Computed values

[r2SCAN+SOC] Pt2CuGa (I4/mmm), (100) surface, 4.0 Å film: electron work function = 5.02 eV
[PBEsol+D3(BJ)] Au2 Ga5 (C2/c), (001)-oriented surface, 12.3 Å film: electron work function = 4.41 eV
[GFN1-xTB (tight binding)] Mo2 Nb1 S1 Se5, neutral S-on-Se antisite (site 2 of 5) in a sheet, 27-atom cell: density of states N(E) averaged over approximately EF ± 0.4 eV = 0.622 states/eV per atom
[HSE] Ca1 F6 He2 Zr1 (Fm-3m), (110)-oriented surface, 6.0 Å film: computed min. direct gap = 8.834 eV
[PET-OMat-S (machine-learned potential)] Ag1 Al2 Mg1 Sr1 (Imm2), neutral Al vacancy (5-fold site), 25-atom cell, from the pure elements: formation energy = 0.84 eV
[HSE] C3 Cr2 N1 Ti2 (R-3m), (11-20)-oriented surface, 4.4 Å film: computed band gap Eg = 0.00 eV
[GGA-PBEsol] Au1 Mg8 Rh2 (C2/m), (001)-oriented surface, 12.4 Å film: electron work function = 3.08 eV
[GGA-PBEsol] MnGa2O4 (C2/m), (110) surface, 14.3 Å film (remark: not the ground state): ionisation energy = 4.21 eV
[GGA-PBEsol] Cd2 Mg1 Se2 Te1 (P3m1): V/N = 29.4 Å3/atom
[r²SCAN] As6 Co1 Pd1 (C2/m), neutral Pd vacancy, 32-atom cell, from the pure elements: formation energy = 2.30 eV
[DFT-LDA] Au1 N3 Ti4 (P6₃/mmc): density of states N(E) averaged over approximately EF ± 0.4 eV = 0.438 states/eV per atom
[optB88-vdW] Ca2 Pt4 Si3 Zn1 (P-4m2), Ga on the Pt site (site 2 of 3), 1 in 16: density of states N(E) averaged over approximately EF ± 0.4 eV = 0.456 states/eV per atom
[r2SCAN+SOC] SrCaSi4 (I-4m2), (100) surface, 4.3 Å film (remark: doubtful: it includes the strain energy of another functional's geometry): surface formation energy = 0.91 J/m^2
[r²SCAN] Ca2 Cu1 La1 (P4mm), (110)-oriented surface, 10.2 Å film: surface formation energy = 0.61 J/m^2
[r²SCAN] Cl1 Hf1 S2 Tl1 (P2₁/m), (010)-oriented surface, 12.8 Å film: E_vac − E_CBM = 4.31 eV
[HSE] K4HClBr2 (P2/m), S substituting for Cl, 1 in 4 (remark: doubtful: differences from other cells or methods may come from unequal k-meshes, smearings or other settings): max. atomic spin moment ms = 0.851 μ_B